Simulation summary

When the (1 0 0) surface plane of ScCu2N2I in I-4m2, No. 119 (film thickness 4.0 Å) is calculated with SevenNet-l3i5 (machine-learned potential), the specific surface energy is 0.2 J m-2. When the (11-20) surface plane of anti-CdCl2-type Y2C (film thickness 5.4 Å) is calculated with PBE, the specific surface energy is 1.4 J m-2.